Calculated properties

| Compound | Space group | Case | Functional | Remark | Result |
|---|---|---|---|---|---|
| isolated neutral Rb–Cd atom pair | - | lowest-energy electronic solution found | scalar-relativistic r²SCAN | - | highest occupied molecular orbital energy at a separation of 2.2 Å -1.96 eV; highest occupied molecular orbital energy at a separation of 2.4 Å -1.87 eV; highest occupied molecular orbital energy at a separation of 2.6 Å -2.36 eV; highest occupied molecular orbital energy at a separation of 2.8 Å -2.37 eV; highest occupied molecular orbital energy at a separation of 3 Å -2.39 eV; highest occupied molecular orbital energy at a separation of 3.25 Å -2.42 eV |
| clean Mo(110) | - | surface Mo atom (bonded to 10 Mo, and to O of the adsorbate; level with the adsorbate-free surface's top heavy atom; one of 3 alike) beside intact adsorbed OH, θ = 0.89 nm⁻² | r²SCAN on r²SCAN+rVV10 geometries | - | Bader charge on Mo in the ground state 0.15 e; QTAIM charge of Mo in the presence of the core hole, including the hole's charge -0.26 e; spread of initial-state Mo 3d5/2 binding-energy shifts over like sites (maximum minus minimum) 0.10 eV |
| a free-standing (-111) film of 6 cation layers cut from monoclinic (P21/c) ZrO2 | - | bare | r²SCAN+rVV10 | the same calculation in HSE06 missed its lab check; the k-mesh can miss a band edge | bulk-referenced ionization potential (average of the two surfaces) 7.17 eV |
| gaseous SiH2(CF3) | - | name: dihydrido(trifluoromethyl)silicon | r²SCAN-D4//ωB97X-D3(BJ) | this method's mean absolute error is over its lab check's limit | adiabatic electron affinity 2.07 eV |
| glassy In2O3 | - | In atom (bonded to 5 O; 3.18 Å from the defect) at interstitial H (charge +1; as a hydroxyl; nearest metals In at 2.6 Å, In at 2.8 Å, In at 2.9 Å, In at 3.2 Å and In at 3.3 Å) | HSE06 on r²SCAN geometries | such values missed their lab check, which had only other elements; a learned potential made the glass; the sign means little, as η is near 1 | quadrupole coupling constant C_Q of ¹¹⁵In -182 MHz |
| monolayer GeSe in the SnS structure | - | at +4% strain along the armchair axis with the other axis held, in a form with the polar displacement turned along the zigzag axis, on the polar form's lattice | DFT-PBEsol | not checked against measurements | relative energy (polar phase set to zero) 84.87 meV per 4-atom cell |
| amorphous InGaZnO4 generated with a cooling rate of 270 K/ps | - | Zn atom (bonded to 5 O; to 4 O without the defect; 3.69 Å from the defect) at an O vacancy (charge 0; the missing O was bonded to 1 In, 1 Ga and 2 Zn; nearest metals Zn at 1.7 Å, Zn at 1.7 Å, Ga at 1.7 Å, In at 2.4 Å and In at 3.4 Å) | LAK on r²SCAN geometries | such values missed their lab check; a learned potential made the glass; includes a lasting rearrangement of the glass | ⁶⁷Zn quadrupole coupling constant (C_Q) -35.3 MHz |
| silicon | Fd-3m, no. 227 | undissociated 60° dislocation, Burgers vector 1/2⟨110⟩, line along ⟨110⟩, glide plane (111), core structure: glide set, with a 5/7 ring and its core atoms paired along the line, dipole array with cores 18 Å apart | DFT-r2SCAN | not checked against measurements | smallest Si-Si bond distance in the core region 2.28 Å; largest Si–Si bond distance in the core region 2.54 Å |
| m-hafnium dioxide | - | point defect C_O, O site in a shell of 3 Hf, mean radius 2.08 Å, charge states +2 and +1 with net moments of 0 μB and 1 μB respectively, the +2 state being metastable | DD-r²SCAN + one-dimensional multiphonon theory with HSE06 coupling | one charge is never the lowest (negative U); the spin is unsure; a lower electronic state was found; from an extrapolated curve; other routes probably dominate; such values missed their lab check badly, and real capture can be far faster | direct MPE electron capture cross section at 300 K (initial charge +2) 6.5e-24 cm² |
| alpha-cristobalite SiO2 (101) surface carrying 4.9 × 10¹⁴ single silanols/cm² | - | band of the symmetric Si-O stretch of O bonded to C and Si (mixed with the skeletal bend at Si bonded to C and three O; the higher in wavenumber of 2 such; one mode per cell) at the reacting site after the step O-H* + SiPh(OMe)3 → O-SiPh(OMe)2* + MeOH, 1.6 nm² surface cell | DFT-PBEsol | the product may have lower forms | bond length averaged over the stretching bonds 1.656 Å |
| gaseous TiCl3(NHMe) | - | name: trichloro(methylamido)titanium | r²SCAN-D4//ωB97X-D3(BJ) | not checked against measurements; the ion is at best metastable | adiabatic ionization energy (AIE) 8.94 eV |
| HfI3 adsorbed on Si-terminated HfSi(210) (axes b < c < a) | - | - | detailed balance with unit sticking on RPBE//rev-vdW-DF2 | the same calculation in rev-vdW-DF2 missed its lab check on binding energies | log₁₀ of the desorption rate coefficient in s⁻¹ at 200 °C -11.0; log₁₀ of the desorption rate coefficient in s⁻¹ at 300 °C -6.0; log₁₀ of the desorption rate coefficient in s⁻¹ at 400 °C -2.5 |
| SiF3 adsorbed on the clean Cu(111) surface | - | molecular adsorption, coverage 1.14 nm⁻² | r²SCAN+rVV10 | this method missed its lab check | adsorption energy E_ads (negative = exothermic) -2.50 eV |
| Zr2Rh | I4/mcm | r2SCAN structure | PBEsol + Boltzmann transport with a constant relaxation time | the same calculation in r2SCAN missed its lab check on Hall coefficients for a constant mean free path; the lattice has imaginary phonons at 295 K in one or more functionals | ordinary low-field Hall coefficient RH for B ∥ a at 295 K (negative for electrons) 1.48 ×10⁻¹⁰ m³/C; ordinary Hall coefficient R0 in the low-field limit (T = 295 K, H ∥ c, negative for electrons) -3.81 ×10⁻¹⁰ m³/C; directional mean of the ordinary Hall coefficient for ωcτ ≪ 1 at 295 K (RH < 0 for electrons) -0.282 ×10⁻¹⁰ m³/C |
| non-crystalline Ta2O5 with 4.7 surface OH groups per square nanometer | - | reaction O-H* + MoO2Cl2 → O-MoO2Cl* + HCl at a full inhibitor layer of trimethoxy(propyl)silane (bound by Si(nPr)(OMe)3 + H* → SiC5H13O2* + CH4O; 1.6 per nm²), 10 Pa gas pressure, 1.27 nm² cell | transition-state theory on r²SCAN+rVV10 | not checked against measurements; one patch of a glass that a learned potential made; the slab has a lower form; with estimated vibrations | log10(net TOF / s⁻¹) at 250 °C, without competing reactions 2.3; log10(net TOF / s⁻¹) at 400 °C, without competing reactions 1.6; log10(net TOF / s⁻¹) at 550 °C, without competing reactions 1.2 |
| amorphous Ga-Zn-O with Ga:Zn = 1:1 | - | Zn atom (neighbours O at 1.91, 1.94 and 1.97 Å; nearest metal Ga at 2.91 Å; 1.96 Å from the defect) at an O vacancy (charge +1; the missing O was bonded to 2 Ga and 1 Zn; nearest metals Ga at 1.8 Å, Zn at 2.0 Å, Ga at 2.7 Å, Ga at 3.5 Å and Ga at 3.6 Å) | DFT-r2SCAN | a learned potential made the glass; this form is never the stable one in HSE06 | s contribution to the local spin moment in the PAW sphere 0.013 electrons; spin-up minus spin-down p occupancy of the atom's PAW sphere 0.019 electrons; d spin density integrated over the atom's PAW sphere 0.010 electrons |